Relaxed structures from a DFT study of interstitial H near the interface of HfO2 on Ga-terminated GaAs(001)

They can include metastable forms and reference structures, such as a clean host or a free molecule. Learned potentials proposed many of the starting structures, and made any amorphous part.

A periodic cell (As40Ga48H3Hf38O87, net moment 1 μB), relaxed in r2SCAN:
216
Lattice="11.3358 0 0 0 11.3358 0 0.2078 -0.655 27.7449" pbc="T T T"
Ga 8.282 0.361 0.23
Ga 5.535 8.31 0.239
Ga 3.385 10.834 0.193
Ga 5.902 2.678 0.433
Ga 11.041 3.053 0.379
Ga 2.513 5.528 0.456
Ga 0.386 8.129 0.566
Ga 8.677 5.592 0.765
As 7.199 9.776 1.544
H 1.225 0.66 1.71
As 4.338 1.274 1.656
As 4.222 6.872 1.743
As 1.736 9.741 1.749
As 9.864 1.416 1.751
As 1.346 4.052 1.899
As 7.142 4.162 1.928
As 10.122 7.034 2.018
Ga 0.208 0.049 2.995
Ga 5.805 11.18 3.074
Ga 2.93 2.663 3.171
Ga 5.712 5.611 3.231
Ga 8.617 8.55 3.184
Ga 8.55 2.749 3.306
Ga 2.959 8.297 3.287
Ga 0.112 5.546 3.393
As 10.109 9.934 4.536
As 1.524 1.309 4.636
As 7.15 1.262 4.614
As 4.325 4.137 4.605
As 7.186 7.051 4.578
As 4.377 9.811 4.584
As 9.979 4.136 4.72
As 1.542 6.967 4.741
Ga 2.937 -0.138 6.029
Ga 8.643 -0.082 6.014
Ga 5.762 2.724 6.018
Ga 5.778 8.422 6.032
Ga 0.086 8.454 6.028
Ga 0.104 2.715 6.069
Ga 2.966 5.541 6.099
Ga 8.552 5.604 6.051
As 4.354 1.306 7.423
As 9.998 7.02 7.428
As 7.204 9.838 7.422
As 10.024 1.316 7.488
As 1.524 4.127 7.463
As 7.162 4.154 7.475
As 4.378 6.997 7.478
As 1.512 9.818 7.489
Ga 5.782 -0.088 8.845
Ga 2.971 2.728 8.849
Ga 0.082 5.567 8.813
Ga 8.575 8.413 8.848
Ga 0.089 -0.101 8.921
Ga 8.607 2.738 8.901
Ga 5.768 5.584 8.918
Ga 2.935 8.391 8.906
As 1.579 1.333 10.267
As 7.178 1.302 10.302
As 4.342 4.144 10.304
As 10.031 4.191 10.291
As 1.5 6.91 10.259
As 7.186 7.032 10.313
As 4.384 9.841 10.285
As 9.939 9.816 10.29
Ga 0.21 2.796 11.64
Ga 11.352 8.316 11.586
Ga 2.983 -0.066 11.707
Ga 5.777 2.735 11.705
Ga 2.897 5.516 11.749
Ga 8.611 5.621 11.709
Ga 8.489 -0.169 11.791
Ga 5.777 8.457 11.757
As 10.101 1.346 12.906
As 1.512 9.702 12.861
As 7.179 4.226 13.12
As 4.337 7 13.065
As 4.391 1.369 13.184
As 9.965 7.014 13.176
As 1.523 4.106 13.263
As 7.064 9.796 13.36
Ga 11.181 10.882 14.074
Ga 8.604 2.638 14.244
Ga 2.777 8.298 14.399
Ga 5.577 5.488 14.491
Ga 0.272 5.825 14.495
Ga 6.005 0.314 14.713
Ga 3.266 2.978 14.654
Ga 8.702 8.497 14.713
O 7.581 1.28 14.909
O 9.829 9.948 14.953
O 1.63 6.98 15.072
O 4.292 4.385 15.319
H 3.327 9.273 15.47
O 0.598 -0.155 15.739
O 9.056 2.972 16.036
O 3.134 1.995 16.168
O 5.937 6.086 16.203
O 11.12 5.417 16.262
O 8.208 7.804 16.391
O 5.848 0.793 16.522
O 10.873 8.086 16.503
O 5.466 9.096 16.835
Hf 1.689 0.89 17.042
Hf 7.853 1.453 17.012
Hf 10.499 10.166 16.957
O 0.777 2.737 17.145
Hf 1.375 6.975 17.136
O 8.782 -0.204 17.201
O 3.443 7.241 17.16
O 3.364 -0.241 17.27
Hf 10.419 3.807 17.284
Hf 4.228 5.241 17.272
Hf 6.4 7.576 17.508
O 2.197 5.117 17.626
O 1.644 8.967 17.762
Hf 9.705 7.329 17.924
Hf 3.739 9.236 17.866
Hf 4.585 1.399 18.001
O 11.393 0.26 18.194
O 4.081 3.469 18.281
O 9.252 5.303 18.299
O 6.591 2.035 18.605
O 9.204 2.314 18.551
O 5.329 6.08 18.725
O 10.295 9.152 18.758
Hf 1.977 3.535 18.863
O 0.19 6.915 18.878
O 7.896 7.821 18.931
O 2.482 1.524 18.978
O 11.268 3.864 19.193
O 4.959 0.052 19.398
O 5.013 8.486 19.358
Hf 0.876 8.959 19.669
Hf 10.591 1.118 19.844
O 2.537 7.328 20.044
O 2.731 10.06 20.011
Hf 9.623 4.704 20.188
Hf 7.66 2.118 20.303
O 8.824 0.44 20.426
O 2.283 4.588 20.574
Hf 4.511 6.756 20.555
O 0.222 10.73 20.664
O 7.715 4.116 20.839
Hf 4.88 10.001 20.816
Hf 7.922 8.051 20.878
O 0.801 1.869 21.046
Hf 2.318 0.429 21.118
O 9.726 2.74 21.073
O 9.269 6.539 21.094
O 5.034 4.753 21.302
O 6.769 9.689 21.343
O 6.438 6.805 21.358
O 11.151 5.078 21.539
Hf 1.444 6.382 21.484
O 0.452 8.172 21.521
O 9.253 9.398 21.64
O 3.501 2.171 21.701
O 6.752 1.172 21.828
O 4.372 8.342 21.972
O 4.126 -0.1 22.192
Hf 3.397 4.056 22.227
Hf 8.083 -0.371 22.291
Hf 11.258 3.112 22.447
Hf 6.679 4.954 22.431
O 3.222 6.211 22.427
Hf 11.078 9.859 22.63
O 1.617 10.757 22.746
Hf 10.039 6.309 23.085
O 9.917 0.2 23.151
O 1.634 3.88 23.215
O 7.979 6.265 23.331
Hf 4.708 1.458 23.39
O 9.902 4.238 23.538
O 0.687 6.417 23.521
O 6.36 3.067 23.574
O 10.117 8.315 23.736
Hf 4.159 7.64 23.858
O 0.339 1.972 24.03
O 5.562 5.648 24.049
O 7.702 10.276 24.118
O 3.907 3.413 24.193
O 2.988 1.111 24.514
O 2.292 8.297 24.528
O 4.356 9.761 24.451
O 6.056 8.007 24.55
Hf 2.423 10.386 24.693
O 5.903 0.708 24.827
O 11.502 10.229 24.78
Hf 1.921 2.921 25.081
Hf 10.557 0.71 25.152
O 3.34 6.127 25.234
O 9.135 2.157 25.309
Hf 7.126 2.357 25.326
O 9.625 6.281 25.287
Hf 7.398 6.533 25.287
Hf 6.181 9.858 25.298
Hf 1.395 6.572 25.409
O 7.757 4.399 25.518
Hf 9.855 4.249 25.566
O 0.611 4.568 25.571
Hf 9.893 8.798 25.631
Hf 4.75 4.698 25.685
O 7.987 8.347 26.135
O 0.506 1.796 26.465
O 9.577 10.676 26.484
O 5.727 3.066 26.643
O 11.419 7.916 26.554
O 2.481 10.607 26.617
O 3.095 3.869 26.655
O 5.853 6.239 26.691
O 7.285 0.916 27.196
O 5.112 9.257 27.166
H 8.224 5.932 27.497
O 1.759 6.278 27.511
O 10.03 3.751 27.575

A periodic cell (As40Ga48H3Hf38O87, net moment 1 μB), relaxed in r2SCAN:
216
Lattice="11.3358 0 0 0 11.3358 0 0.2078 -0.655 27.7449" pbc="T T T"
Ga 8.351 0.413 0.201
Ga 5.548 8.34 0.233
Ga 3.385 10.882 0.18
Ga 5.939 2.745 0.397
Ga 11.084 3.072 0.36
Ga 2.531 5.558 0.451
Ga 0.417 8.18 0.574
Ga 8.701 5.605 0.755
As 7.316 9.784 1.434
As 4.354 1.366 1.563
As 9.961 1.398 1.747
As 4.228 6.901 1.748
As 1.698 9.84 1.765
As 1.362 4.071 1.893
As 7.175 4.178 1.932
As 10.14 7.045 2.009
Ga 5.967 -0.014 2.819
Ga 0.136 11.255 3.087
Ga 2.944 2.667 3.153
Ga 5.705 5.61 3.227
Ga 2.825 8.261 3.245
Ga 8.611 8.541 3.169
Ga 8.598 2.735 3.287
Ga 0.068 5.51 3.39
H 4.964 10.385 3.753
As 1.506 1.29 4.591
As 7.163 1.269 4.573
As 4.315 4.133 4.6
As 7.164 7.054 4.578
As 10.057 9.885 4.593
As 9.96 4.12 4.736
As 1.478 6.912 4.738
As 4.035 9.496 4.942
Ga 8.595 -0.093 6.02
Ga 5.748 2.699 5.992
Ga 2.816 -0.125 6.122
Ga 0.09 2.688 6.059
Ga 2.937 5.522 6.098
Ga 8.52 5.588 6.055
Ga 5.763 8.323 6.132
Ga 0.061 8.409 6.059
As 4.334 1.294 7.422
As 9.962 6.989 7.45
As 7.171 9.823 7.438
As 9.997 1.294 7.488
As 1.502 4.098 7.464
As 7.132 4.124 7.477
As 4.346 6.919 7.543
As 1.43 9.796 7.555
Ga 11.394 5.535 8.82
Ga 5.748 -0.105 8.856
Ga 2.951 2.707 8.858
Ga 8.585 2.718 8.899
Ga 2.907 8.369 8.925
Ga 8.543 8.394 8.864
Ga 11.352 -0.127 8.967
Ga 5.737 5.515 8.962
As 1.548 1.312 10.27
As 7.154 1.282 10.307
As 4.31 4.096 10.345
As 10.007 4.167 10.298
As 1.472 6.883 10.27
As 7.155 7.003 10.321
As 4.358 9.823 10.296
As 9.886 9.789 10.329
Ga 0.191 2.779 11.647
Ga 11.326 8.292 11.596
Ga 2.957 -0.08 11.713
Ga 5.756 2.697 11.729
Ga 8.59 5.603 11.713
Ga 8.449 -0.186 11.813
Ga 2.872 5.497 11.764
Ga 5.757 8.438 11.764
As 10.078 1.329 12.905
As 1.49 9.683 12.86
As 7.159 4.208 13.121
As 4.316 6.985 13.069
As 4.369 1.338 13.207
As 9.944 6.993 13.184
As 1.501 4.087 13.276
As 7.036 9.778 13.377
Ga 11.17 10.875 14.073
Ga 8.589 2.627 14.244
Ga 2.762 8.291 14.398
Ga 5.568 5.48 14.49
Ga 0.258 5.814 14.5
Ga 5.989 0.292 14.736
Ga 3.257 2.971 14.661
Ga 8.694 8.49 14.712
O 7.561 1.273 14.913
O 9.818 9.943 14.954
O 1.617 6.972 15.069
O 4.284 4.38 15.322
H 3.309 9.272 15.467
O 0.596 -0.155 15.735
O 9.051 2.967 16.031
O 3.137 1.997 16.181
O 5.932 6.084 16.199
O 11.112 5.418 16.269
O 8.205 7.797 16.388
O 5.847 0.78 16.542
O 10.868 8.086 16.5
O 5.459 9.093 16.82
Hf 1.689 0.887 17.04
Hf 7.85 1.452 17.012
Hf 10.496 10.166 16.955
O 0.772 2.733 17.142
Hf 1.366 6.972 17.132
O 3.435 7.239 17.149
O 8.78 -0.205 17.203
O 3.367 -0.24 17.282
Hf 10.414 3.8 17.283
Hf 4.224 5.245 17.27
Hf 6.4 7.579 17.5
O 2.193 5.115 17.619
O 1.638 8.969 17.753
Hf 9.703 7.328 17.921
Hf 3.731 9.228 17.854
Hf 4.583 1.414 18.008
O 11.393 0.259 18.19
O 4.081 3.479 18.288
O 9.249 5.303 18.296
O 9.21 2.318 18.545
O 6.596 2.054 18.6
O 5.328 6.093 18.719
O 10.294 9.152 18.756
Hf 1.975 3.541 18.862
O 0.19 6.916 18.876
O 7.896 7.827 18.923
O 2.479 1.529 18.976
O 11.271 3.871 19.189
O 5.017 8.507 19.346
O 4.948 0.11 19.439
Hf 0.878 8.968 19.662
Hf 10.601 1.131 19.839
O 2.546 7.339 20.035
O 2.737 10.067 20.001
Hf 9.632 4.72 20.185
Hf 7.667 2.135 20.297
O 8.831 0.456 20.416
O 2.292 4.599 20.568
Hf 4.521 6.772 20.55
O 0.228 10.741 20.653
O 7.725 4.132 20.831
Hf 4.887 10.016 20.811
Hf 7.934 8.067 20.868
O 0.815 1.884 21.035
Hf 2.339 0.447 21.1
O 9.737 2.755 21.07
O 9.279 6.554 21.084
O 5.048 4.772 21.291
O 6.78 9.707 21.322
O 6.447 6.827 21.352
O 11.166 5.098 21.529
Hf 1.46 6.396 21.481
O 0.462 8.182 21.514
O 9.264 9.412 21.631
O 3.518 2.184 21.693
O 6.761 1.186 21.823
O 4.379 8.36 21.966
O 4.137 -0.09 22.198
Hf 3.416 4.07 22.218
Hf 8.094 -0.357 22.277
Hf 11.28 3.135 22.433
Hf 6.693 4.975 22.423
O 3.241 6.226 22.419
Hf 11.093 9.877 22.617
O 1.63 10.78 22.729
O 9.93 0.218 23.135
Hf 10.057 6.331 23.076
O 1.653 3.909 23.206
O 7.997 6.287 23.321
Hf 4.727 1.471 23.383
O 6.382 3.09 23.549
O 9.929 4.261 23.532
O 0.704 6.436 23.517
O 10.134 8.336 23.726
Hf 4.171 7.659 23.852
O 0.373 1.991 24.007
O 5.577 5.669 24.041
O 7.702 10.298 24.099
O 3.927 3.434 24.185
O 3.008 1.131 24.512
O 6.067 8.025 24.545
O 2.304 8.319 24.513
O 4.372 9.78 24.45
Hf 2.438 10.407 24.675
O 5.922 0.735 24.827
O 0.188 10.247 24.758
Hf 10.582 0.734 25.121
Hf 1.944 2.945 25.07
O 3.352 6.156 25.231
O 9.166 2.184 25.28
Hf 7.157 2.386 25.297
O 9.651 6.305 25.277
Hf 7.418 6.555 25.276
Hf 6.198 9.874 25.291
Hf 1.406 6.598 25.408
O 7.787 4.424 25.496
Hf 9.879 4.272 25.558
O 0.634 4.593 25.57
Hf 9.918 8.82 25.62
Hf 4.763 4.729 25.677
O 8.008 8.373 26.104
O 0.534 1.818 26.444
O 9.607 10.71 26.442
O 5.761 3.11 26.605
O 11.438 7.943 26.554
O 2.468 10.612 26.603
O 3.113 3.894 26.652
O 5.872 6.265 26.686
O 7.343 0.974 27.19
O 5.11 9.286 27.17
H 8.248 5.933 27.476
O 1.777 6.314 27.517
O 10.046 3.748 27.567

A periodic cell (As40Ga48H3Hf38O87, net moment 1 μB), relaxed in r2SCAN:
216
Lattice="11.3358 0 0 0 11.3358 0 0.2078 -0.655 27.7449" pbc="T T T"
Ga 3.38 10.719 0.081
Ga 8.347 0.374 0.224
Ga 5.556 8.256 0.231
Ga 6.01 2.701 0.389
Ga 11.049 3.065 0.382
Ga 2.516 5.561 0.459
Ga 0.399 8.18 0.561
Ga 8.674 5.594 0.765
As 4.616 1.018 1.381
As 7.231 9.755 1.516
As 1.672 9.85 1.744
As 9.938 1.393 1.769
As 4.208 6.889 1.76
As 1.267 4.164 1.915
As 7.138 4.176 1.956
As 10.105 7.072 1.996
H 3.55 1.957 2.299
Ga 0.126 -0.057 3.1
Ga 5.862 11.11 3.077
Ga 2.898 8.366 3.24
Ga 8.596 8.538 3.176
Ga 8.576 2.741 3.303
Ga 5.676 5.625 3.253
Ga 2.704 2.912 3.409
Ga 0.048 5.621 3.413
As 7.127 1.284 4.604
As 7.151 7.067 4.59
As 4.341 9.836 4.574
As 10.033 9.909 4.597
As 1.411 1.317 4.682
As 4.295 4.227 4.707
As 9.948 4.165 4.734
As 1.521 7.017 4.741
Ga 2.905 -0.1 6.029
Ga 8.587 -0.059 6.044
Ga 5.731 2.737 6.035
Ga 5.733 8.445 6.036
Ga 11.361 2.73 6.117
Ga 8.511 5.62 6.066
Ga 0.061 8.463 6.061
Ga 2.925 5.626 6.16
As 4.324 1.322 7.436
As 9.967 7.025 7.446
As 7.159 9.85 7.438
As 9.96 1.332 7.531
As 1.486 4.149 7.47
As 7.128 4.17 7.493
As 4.348 7.052 7.526
As 1.486 9.848 7.501
Ga 11.385 5.575 8.833
Ga 5.746 -0.075 8.863
Ga 11.393 -0.082 8.935
Ga 2.939 2.753 8.855
Ga 8.558 2.757 8.935
Ga 5.735 5.604 8.934
Ga 2.9 8.434 8.941
Ga 8.545 8.428 8.857
As 7.139 1.312 10.325
As 1.553 1.352 10.274
As 4.313 4.158 10.316
As 10 4.203 10.311
As 1.471 6.924 10.27
As 7.161 7.047 10.325
As 9.91 9.828 10.3
As 4.356 9.866 10.315
Ga 11.323 8.326 11.594
Ga 2.956 -0.04 11.723
Ga 5.743 2.747 11.721
Ga 0.185 2.809 11.651
Ga 8.585 5.635 11.72
Ga 8.463 -0.159 11.803
Ga 2.869 5.53 11.758
Ga 5.754 8.471 11.769
As 10.079 1.353 12.912
As 1.49 9.712 12.86
As 7.157 4.235 13.125
As 4.316 7.01 13.071
As 4.367 1.378 13.203
As 9.943 7.022 13.185
As 1.503 4.112 13.271
As 7.044 9.804 13.373
Ga 11.165 10.89 14.076
Ga 8.584 2.648 14.247
Ga 2.756 8.309 14.399
Ga 5.561 5.498 14.492
Ga 0.253 5.831 14.495
Ga 5.986 0.316 14.726
Ga 3.247 2.986 14.665
Ga 8.687 8.504 14.718
O 7.558 1.292 14.913
O 9.818 9.952 14.956
O 1.617 6.983 15.066
O 4.278 4.392 15.321
H 3.305 9.28 15.476
O 0.598 -0.16 15.736
O 9.049 2.972 16.037
O 3.135 1.993 16.175
O 5.931 6.088 16.203
O 11.115 5.415 16.264
O 8.202 7.806 16.394
O 5.846 0.779 16.539
O 10.865 8.081 16.498
O 5.457 9.094 16.832
Hf 1.691 0.881 17.038
Hf 7.851 1.45 17.013
Hf 10.497 10.161 16.956
O 0.775 2.728 17.138
Hf 1.369 6.966 17.129
O 8.781 -0.206 17.2
O 3.438 7.233 17.156
O 3.369 -0.246 17.285
Hf 10.419 3.798 17.281
Hf 4.226 5.239 17.272
Hf 6.397 7.578 17.509
O 2.195 5.109 17.62
O 1.638 8.96 17.753
Hf 9.703 7.32 17.921
Hf 3.729 9.223 17.866
Hf 4.585 1.4 18.014
O 11.394 0.255 18.188
O 4.083 3.467 18.283
O 9.256 5.294 18.3
O 6.596 2.031 18.607
O 9.208 2.309 18.552
O 5.333 6.078 18.722
O 10.295 9.143 18.754
Hf 1.978 3.53 18.859
O 0.191 6.909 18.872
O 7.897 7.813 18.932
O 2.48 1.518 18.978
O 11.275 3.856 19.188
O 5.024 8.488 19.351
O 4.938 0.093 19.453
Hf 0.876 8.945 19.662
Hf 10.603 1.108 19.843
O 2.549 7.305 20.035
O 2.741 10.04 19.998
Hf 9.635 4.692 20.186
Hf 7.671 2.106 20.3
O 8.833 0.428 20.417
Hf 4.522 6.744 20.549
O 2.291 4.567 20.576
O 0.23 10.717 20.647
O 7.727 4.102 20.832
Hf 4.891 9.989 20.821
Hf 7.932 8.037 20.878
O 0.818 1.855 21.041
Hf 2.347 0.426 21.092
O 9.742 2.728 21.075
O 9.284 6.53 21.086
O 5.041 4.739 21.286
O 6.446 6.793 21.359
O 6.778 9.676 21.351
O 11.167 5.064 21.533
Hf 1.461 6.367 21.483
O 0.468 8.158 21.514
O 9.266 9.391 21.624
O 3.527 2.151 21.701
O 6.768 1.154 21.826
O 4.374 8.329 21.963
O 4.133 -0.125 22.212
Hf 3.414 4.037 22.225
Hf 8.104 -0.381 22.285
Hf 11.28 3.094 22.447
Hf 6.685 4.931 22.421
O 3.241 6.192 22.422
Hf 11.089 9.85 22.613
O 1.626 10.758 22.719
O 9.941 0.205 23.127
Hf 10.057 6.293 23.074
O 1.652 3.874 23.218
O 8 6.221 23.318
Hf 4.735 1.437 23.397
O 9.941 4.226 23.539
O 0.703 6.402 23.518
O 6.372 3.051 23.553
O 10.124 8.297 23.713
Hf 4.183 7.608 23.847
O 0.393 1.947 24.023
O 5.572 5.622 24.044
O 7.767 10.244 24.117
O 3.919 3.397 24.198
O 4.392 9.727 24.44
O 3.023 1.094 24.528
O 6.105 7.972 24.482
O 2.312 8.278 24.491
Hf 2.461 10.364 24.632
O 11.512 10.209 24.741
O 5.955 0.677 24.814
Hf 10.594 0.697 25.137
Hf 1.943 2.915 25.085
O 9.186 2.156 25.248
O 3.356 6.117 25.236
Hf 7.176 2.34 25.297
O 9.637 6.273 25.28
Hf 7.42 6.502 25.271
Hf 6.233 9.794 25.269
Hf 1.412 6.576 25.404
O 7.79 4.377 25.5
Hf 9.883 4.239 25.562
O 0.637 4.567 25.584
Hf 9.898 8.79 25.605
Hf 4.762 4.678 25.686
O 7.984 8.338 26.117
O 0.519 1.805 26.471
O 11.424 7.917 26.534
O 9.625 10.662 26.477
O 5.76 3.049 26.608
O 2.438 10.542 26.563
O 3.111 3.87 26.679
O 5.882 6.196 26.679
O 5.091 9.113 27.075
O 7.45 1.006 27.161
H 8.224 5.916 27.479
O 1.784 6.328 27.514
O 10.008 3.73 27.576

A periodic cell (As40Ga48H3Hf38O87, charge -1), relaxed in r2SCAN:
216
Lattice="11.3358 0 0 0 11.3358 0 0.2078 -0.655 27.7449" pbc="T T T"
Ga 3.368 10.944 0.163
Ga 8.277 0.39 0.259
Ga 5.526 8.347 0.265
Ga 5.754 2.651 0.381
Ga 11.071 3.086 0.4
Ga 2.489 5.576 0.473
Ga 0.42 8.207 0.582
As 3.488 1.967 0.708
Ga 8.647 5.546 0.791
As 7.22 9.768 1.576
As 9.958 1.369 1.754
As 4.23 6.872 1.758
As 1.721 9.839 1.785
As 7.115 4.062 1.919
As 1.279 4.162 1.943
As 10.104 7.054 1.986
H 5.021 0.763 2.458
Ga 2.936 2.636 2.99
Ga 0.153 11.232 3.1
Ga 5.716 5.552 3.224
Ga 8.603 8.514 3.185
Ga 5.894 11.081 3.21
Ga 8.59 2.689 3.299
Ga 2.935 8.33 3.262
Ga 0.053 5.612 3.415
As 1.563 1.284 4.55
As 4.318 4.051 4.56
As 7.186 6.996 4.582
As 4.404 9.733 4.637
As 10.075 9.857 4.606
As 7.241 1.209 4.682
As 9.984 4.115 4.721
As 1.56 6.962 4.746
Ga 0.146 2.677 6.02
Ga 5.786 2.679 5.996
Ga 2.955 11.178 5.994
Ga 8.683 -0.114 6.093
Ga 2.981 5.484 6.059
Ga 8.555 5.561 6.058
Ga 5.783 8.346 6.062
Ga 0.111 8.412 6.061
As 4.367 1.276 7.416
As 1.536 4.091 7.449
As 10.004 6.978 7.443
As 7.207 9.79 7.444
As 10.084 1.299 7.508
As 7.165 4.116 7.484
As 4.379 6.927 7.492
As 1.534 9.808 7.492
Ga 5.786 -0.122 8.843
Ga 2.987 2.7 8.838
Ga 0.095 5.527 8.809
Ga 0.124 -0.125 8.939
Ga 8.629 2.708 8.895
Ga 5.778 5.539 8.932
Ga 2.949 8.359 8.896
Ga 8.586 8.379 8.861
As 1.605 1.313 10.282
As 7.191 1.271 10.3
As 4.349 4.107 10.318
As 10.043 4.163 10.3
As 1.509 6.881 10.257
As 7.193 7 10.324
As 4.393 9.809 10.291
As 9.954 9.79 10.295
Ga 0.224 2.772 11.644
Ga 11.363 8.288 11.586
Ga 3.001 -0.092 11.714
Ga 5.791 2.701 11.709
Ga 2.909 5.494 11.749
Ga 8.621 5.595 11.714
Ga 8.501 -0.195 11.791
Ga 5.79 8.432 11.763
As 10.111 1.324 12.909
As 1.52 9.68 12.863
As 7.184 4.204 13.124
As 4.344 6.981 13.072
As 4.405 1.342 13.197
As 9.972 6.992 13.182
As 1.534 4.087 13.267
As 7.076 9.776 13.368
Ga 11.195 10.865 14.078
Ga 8.614 2.62 14.243
Ga 2.783 8.281 14.403
Ga 5.586 5.472 14.499
Ga 0.282 5.806 14.495
Ga 6.017 0.291 14.728
Ga 3.278 2.962 14.656
Ga 8.716 8.48 14.722
O 7.588 1.266 14.916
O 9.841 9.934 14.959
O 1.628 6.972 15.076
O 4.299 4.372 15.327
H 3.326 9.262 15.476
O 0.613 -0.164 15.743
O 9.064 2.965 16.033
O 3.143 1.986 16.173
O 5.938 6.078 16.21
O 11.132 5.403 16.261
O 8.206 7.796 16.4
O 5.859 0.777 16.536
O 10.863 8.073 16.512
O 5.46 9.086 16.828
Hf 7.863 1.448 17.016
Hf 10.51 10.161 16.962
Hf 1.695 0.89 17.05
O 0.781 2.734 17.149
Hf 1.362 6.966 17.141
O 8.792 -0.21 17.201
O 3.433 7.233 17.155
O 3.371 -0.244 17.29
Hf 10.422 3.801 17.288
Hf 4.224 5.237 17.277
Hf 6.399 7.574 17.513
O 2.196 5.113 17.637
O 1.633 8.964 17.759
Hf 9.697 7.333 17.944
Hf 3.729 9.221 17.857
Hf 4.592 1.405 18.008
O 11.394 0.263 18.192
O 4.082 3.47 18.289
O 9.249 5.304 18.297
O 9.214 2.313 18.542
O 6.601 2.05 18.598
O 5.32 6.089 18.727
O 10.297 9.154 18.764
Hf 1.974 3.538 18.882
O 0.183 6.909 18.882
O 7.886 7.834 18.942
O 2.482 1.528 18.983
O 11.269 3.873 19.193
O 4.957 0.103 19.44
O 5.002 8.503 19.354
Hf 0.881 8.963 19.678
Hf 10.588 1.122 19.845
O 2.526 7.34 20.045
O 2.729 10.07 20.011
Hf 9.623 4.714 20.192
Hf 7.66 2.129 20.307
O 8.818 0.447 20.416
O 2.285 4.596 20.583
Hf 4.502 6.763 20.562
O 0.216 10.737 20.654
O 7.715 4.13 20.84
Hf 4.871 10.017 20.821
Hf 7.913 8.057 20.893
O 0.798 1.885 21.039
Hf 2.312 0.444 21.119
O 9.723 2.748 21.071
O 9.272 6.552 21.084
O 5.031 4.758 21.302
O 6.76 9.7 21.345
O 6.425 6.814 21.353
O 11.15 5.084 21.538
Hf 1.438 6.39 21.497
O 0.443 8.18 21.522
O 9.242 9.412 21.642
O 3.485 2.179 21.722
O 6.758 1.185 21.822
O 4.366 8.354 21.962
O 4.112 -0.096 22.212
Hf 3.4 4.069 22.249
Hf 8.075 -0.354 22.298
Hf 6.673 4.959 22.442
O 3.225 6.221 22.422
Hf 11.255 3.12 22.458
Hf 11.06 9.877 22.631
O 1.589 10.791 22.736
O 9.909 0.233 23.134
Hf 10.034 6.324 23.09
O 1.629 3.895 23.222
O 7.973 6.294 23.317
Hf 4.673 1.462 23.425
O 9.907 4.253 23.544
O 0.678 6.417 23.521
O 6.348 3.083 23.551
O 10.109 8.328 23.736
Hf 4.163 7.663 23.855
O 0.345 1.985 24.036
O 5.546 5.675 24.038
O 7.699 10.308 24.126
O 3.895 3.425 24.21
O 2.26 8.309 24.421
O 6.068 8.038 24.538
O 4.356 9.772 24.477
O 2.981 1.109 24.567
Hf 2.41 10.371 24.675
O 5.9 0.731 24.835
O 11.464 10.247 24.761
Hf 1.912 2.95 25.11
Hf 10.549 0.735 25.163
O 3.341 6.202 25.229
O 9.131 2.18 25.308
Hf 7.122 2.392 25.309
O 9.622 6.309 25.287
Hf 7.399 6.565 25.283
Hf 6.187 9.876 25.326
Hf 1.392 6.615 25.412
O 7.771 4.436 25.465
Hf 9.85 4.276 25.579
O 0.609 4.603 25.581
Hf 9.893 8.832 25.634
Hf 4.742 4.75 25.698
O 7.983 8.378 26.136
O 0.499 1.824 26.467
O 9.564 10.708 26.489
O 5.769 3.154 26.589
O 3.079 3.969 26.637
O 11.414 7.948 26.555
O 2.348 10.35 26.585
O 5.855 6.283 26.684
O 7.243 0.909 27.222
O 5.117 9.299 27.189
H 8.192 5.874 27.505
O 1.774 6.347 27.509
O 10.01 3.733 27.573
